DFT results

Q: What does GGA-PBEsol give for Na2TlAsSe4 in I-42m, no. 121?
A: The calculated smallest direct gap is 1.297 eV.

Task: estimate the r²SCAN result for Ba2SrSeO6 in Fm-3m, no. 225.
Answer: calculated smallest direct gap 3.397 eV